First-principles data

HSE06 hybrid DFT predicts that O-vacancy defect near the interface of an amorphous SiO2 film on amorphous InGaZnO4 (at a depth of 0.8 Å in amorphous InGaZnO4 from interface 1) (remark: one site in one model; one charge is only metastable; the glass itself may hold the carrier; includes a wider rearrangement of the stack; an unsure charge correction; a lower structure may be missing; this method missed its lab check) has an ε(+2/0) − E_VBM, a-InGaZnO4 of 3.23 eV.